Calculations on orthorhombic SnPdYb with r2SCAN yield a mean atomic volume of 22.0 Å³ per atom.
With r2SCAN, we obtain for BaPd2H4 (I4/mmm) a mean atomic volume of 15.6 Å³ per atom.
Calculations on tetragonal AlRhCaSi₂ (P4/nmm, No. 129) with r2SCAN yield a mean atomic volume of 17.6 Å³ per atom.
Calculations on Sc2Au (I4/mmm) with LDA yield a mean atomic volume of 19.9 Å³ per atom.